compound & space group & functional & result \\
\hline
monoclinic Tl2Zn3RhF12 & C2/m & DFT-r2SCAN & mean Bader charge on thallium atoms 0.90 e; mean Bader charge on zinc atoms 1.54 e; mean Bader charge on rhodium atoms 2.01 e; mean Bader charge on fluorine atoms -0.70 e \\
orthorhombic SrLa2SnN4 & Cmcm & DFT-r2SCAN & mean Bader charge on strontium atoms 1.53 e; mean Bader charge on lanthanum atoms 1.85 e; mean Bader charge on tin atoms 1.71 e; mean Bader charge on nitrogen atoms -1.73 e \\
rhombohedral Mg2InIrO6 & R3 & DFT-r2SCAN & mean Bader charge on magnesium atoms 1.76 e; mean Bader charge on indium atoms 1.95 e; mean Bader charge on iridium atoms 2.05 e; mean Bader charge on oxygen atoms -1.25 e \\
rhombohedral Na2HgSnI6 & R3 & r²SCAN+rVV10 & mean Bader charge on sodium atoms 0.86 e; mean Bader charge on mercury atoms 0.48 e; mean Bader charge on tin atoms 0.95 e; mean Bader charge on iodine atoms -0.53 e \\
Cs4SrH6 & R-3c & r²SCAN+rVV10 & mean Bader charge on cesium atoms 0.76 e; mean Bader charge on strontium atoms 1.49 e; mean Bader charge on hydrogen atoms -0.76 e \\
InSb2Se & P21/m & r²SCAN+rVV10 & mean Bader charge on indium atoms 0.84 e; mean Bader charge on antimony atoms -0.01 e; mean Bader charge on selenium atoms -0.82 e \\
cubic ThAl2 & Fd-3m & DFT-r2SCAN & mean Bader charge on thorium atoms 1.00 e; mean Bader charge on aluminum atoms -0.50 e \\
monoclinic TaB3 & C2/m & DFT-r2SCAN & mean Bader charge on tantalum atoms 1.53 e; mean Bader charge on boron atoms -0.51 e \\